GFN1-xTB (tight binding) gives Ga3PAs2 (C2/c, monoclinic) (remark: doubtful) an energy measured from that of the C2/m ordering with an unlike-pair fraction of 56% of -0.614 meV atom⁻¹.